{"formula": "Ti2TaW3", "sg": "P3m1", "xc": "HSE06 hybrid DFT", "theoretical E_gap [eV]": 0.0}
{"formula": "AgAuIn2Zr8", "sg": "C2/m", "case": "+3% (001) biaxial strain, out-of-plane dimension fixed", "xc": "PET-MAD-S 1.6 (machine-learned potential)", "remark": "without LO-TO splitting", "highest phonon wavenumber at q = 0 (without LO–TO splitting) [cm-1]": 183}